Computed values

| compound | system | theory | remark | initial-state O 1s binding-energy shift from the perfect crystal (one atom 2.8 Å from the defect's centre) [eV] | initial-state O 1s binding-energy shift from the perfect crystal (one atom 3.0 Å from the defect's centre) [eV] | initial-state O 1s binding-energy shift from the perfect crystal (one atom 3.2 Å from the defect's centre, the lower in value of 2 sorts there) [eV] | initial-state O 1s binding-energy shift from the perfect crystal (one atom 3.2 Å from the defect's centre, the higher in value of 2 sorts there) [eV] | initial-state O 1s binding-energy shift from the perfect crystal (one atom 3.5 Å from the defect's centre) [eV] |
|---|---|---|---|---|---|---|---|---|
| α-aluminum(III) oxide | O_i–C_Al center, charge -3 | DFT-r2SCAN | such values missed their lab check | -1.60 | -2.48 | -2.31 | -1.01 | -0.96 |